Calculated properties

At the HSE level, Al on Zr's site next to N on O's site in monoclinic ZrO2 (P21/c) (charge +1, spin 1/2, on the O site with 3 Zr at a mean 2.09 Å, about C1 symmetry, nucleus: Zr with 7 O at 2.01 to 2.36 Å, 3.28 Å from the atom with the most spin) (remark: this charge is never the stable one; the isotropic part lacks core polarization) shows a ⁹¹Zr anisotropic hyperfine coupling constant b (A∥ = a + 2b) of -1.95 MHz.

At the DD-PBE0 on HSE06 geometries level, the Y-W pair (Y_Hf–W_Hf) in ordered Hf₀.₅Zr₀.₅O₂ (Pc) (polar orthorhombic phase, Hf and Zr in alternate (001) planes, charge -1, spin 1, about C1 symmetry, nucleus: Zr with 7 O at 2.05 to 2.24 Å, 3.43 Å from the atom with the most spin) (remark: hardly checked against measurements for such a metal; the isotropic part lacks core polarization) shows a ⁹¹Zr anisotropic hyperfine coupling constant b (A∥ = a + 2b) of -0.41 MHz.